At the PBE level, SiGe [P63/mmc] shows a formation energy from the elements of 0.35 eV per atom.

At the vdW-DF level, Re₂SSeTe₂ [P3m1, no. 156] (remark: doubtful: it includes the strain energy of another functional's geometry) shows a formation energy from the elements of 0.19 eV per atom.

At the PET-OMat-S (machine-learned potential) level, MoFe₂Al [I4/mmm, no. 139] shows a formation energy from the elements of -0.19 eV per atom.

Experimentally, NaF (Fm-3m) has a formation enthalpy of -576.6 kJ/mol (villiaumite). According to PET-MAD-S 1.6 (machine-learned potential), villiaumite (NaF) has a formation energy from the elements of -2.97 eV per atom.

According to rev-vdW-DF2, Zr₄NbN₅ [R3̄m, no. 166] has a formation energy from the elements of -1.84 eV per atom.

At the PET-OMat-S (machine-learned potential) level, FePdPtNi [Pmmm] shows a formation energy from the elements of -0.15 eV per atom.

According to PBEsol, BaMgHfTiO₆ [F4̄3m, no. 216] has a formation energy from the elements of -2.97 eV per atom.

According to r2SCAN, Li₂HgBi [F4̄3m, no. 216] has a formation energy from the elements of -0.24 eV per atom.

At the PET-OMat-S+D3(BJ) (machine-learned potential) level, ScB₅N₆ [P6̄2m, no. 189] shows a formation energy from the elements of -1.05 eV per atom.

At the PBEsol level, AlIn3O6 [R-3] (remark: doubtful: it includes the strain energy of another functional's geometry) shows a formation energy from the elements of -1.90 eV per atom.

At the PBEsol level, Pb₄C₃Ge [Amm2, no. 38] shows a formation energy from the elements of 1.31 eV per atom.

According to r2SCAN+rVV10, Hf3TiAl2C2 [P-3m1] (P-3m1 order with 17% unlike pairs) (remark: doubtful: it includes the strain energy of another functional's geometry) has a formation energy from the elements of -0.80 eV per atom.

At the PBEsol level, WMoO₆ [P2₁, no. 4] shows a formation energy from the elements of -2.10 eV per atom.

According to WC, RbLiH₂ [P4/mmm, no. 123] (remark: doubtful: it includes the strain energy of another functional's geometry) has a formation energy from the elements of -0.02 eV per atom.

At the r2SCAN+D3(BJ)-ATM level, SnSiO₄ [F4̄3m, no. 216] shows a formation energy from the elements of -2.14 eV per atom.

At the SevenNet-l3i5 (machine-learned potential) level, Cs₂AuPBr₆ [P4/mmm, no. 123] shows a formation energy from the elements of -0.92 eV per atom.

At the PBE level, CuGeAs [F-43m] shows a formation energy from the elements of 0.09 eV per atom.

At the PBE level, MgHgSeTe [R3m, no. 160] shows a formation energy from the elements of -0.63 eV per atom.

At the PBE+D3(BJ) level, HfSSe [P3m1] shows a formation energy from the elements of -1.52 eV per atom.

At the PBE level, ZrSiC₂ [P3m1, no. 156] (remark: doubtful: it includes the strain energy of another functional's geometry) shows a formation energy from the elements of -0.06 eV per atom.

At the PBE level, Cr₄Mn₁₉B₂C₄ [Imm2, no. 44] shows a formation energy from the elements of -0.13 eV per atom.

According to PET-MAD-S 1.6 (machine-learned potential), CdHgSe₂ [P3m1, no. 156] has a formation energy from the elements of -0.51 eV per atom.

At the PBEsol level, Na₃NbO₈ [I4̄2m, no. 121] shows a formation energy from the elements of -1.56 eV per atom.

According to PBE, Cu2CdTiTe4 [I-42m] has a formation energy from the elements of -0.30 eV per atom.

At the r2SCAN level, CdTaVO₆ [P1̄, no. 2] (remark: doubtful: it includes the strain energy of another functional's geometry) shows a formation energy from the elements of -2.51 eV per atom.

According to r2SCAN+rVV10, SnSSe [P3̄m1, no. 164] has a formation energy from the elements of -0.52 eV per atom.

At the r2SCAN level, Pb₂TiNbO₆ [P4/mmm, no. 123] (remark: doubtful: it includes the strain energy of another functional's geometry) shows a formation energy from the elements of -2.37 eV per atom.

At the PBE level, Ni2InSb [Fm-3m] shows a formation energy from the elements of 0.14 eV per atom.

According to PBEsol, HfSiGe₂O₈ [P1̄, no. 2] (remark: doubtful: it includes the strain energy of another functional's geometry) has a formation energy from the elements of -2.34 eV per atom.

At the SevenNet-l3i5 (machine-learned potential) level, NaLi₂F₃ [Immm, no. 71] shows a formation energy from the elements of -2.86 eV per atom.

At the revPBE+D3 level, CdPTe₃ [C2/m, no. 12] (remark: doubtful: it includes the strain energy of another functional's geometry) shows a formation energy from the elements of -0.09 eV per atom.

At the r2SCAN+rVV10 level, Ca₂BiNbO₆ [Pmm2, no. 25] shows a formation energy from the elements of -2.55 eV per atom.